Simulation summary

When BiAlO2S in P4mm is calculated with r²SCAN+D3(BJ), the static permittivity is 27.0.
When CoAlGe in P4/nmm is calculated with PBEsol+SOC, the theoretical band gap is 0.00 eV.
We ran PBEsol on CaAg₂SiSTe₃ in Cm (remark: doubtful) and found that its mean electronic relative permittivity is 8.996 and its long-wavelength refractive index (mean over directions) is 2.999.
We ran r²SCAN+D3(BJ) on CsKNaLiTe₂ in Pmm2 and found that its volume is 35.0 Å³/atom.
When SrMgZn2 in R3m is calculated with HSE06, the density of states within about 0.2 eV of the Fermi level is 0.466 states/eV per atom and the mean Fermi velocity is 6.702 10⁵ m/s.
We ran PBEsol on Al₃InS₆ in Cm (+2% biaxial strain in the (001) plane) and found that its static permittivity is 7.2.
When La3AlS in Pm-3m is calculated with LDA, the energy of formation is -0.80 eV/atom.
We ran LDA on rock-salt SrO in Fm-3m and found that its mean electronic relative permittivity is 3.872, its long-wavelength refractive index (mean over directions) is 1.968 and its birefringence (extraordinary less ordinary index) is 0.000. Measurements on it find an electronic permittivity of 3.2 (rock-salt) and a refractive index of 1.87 (average index).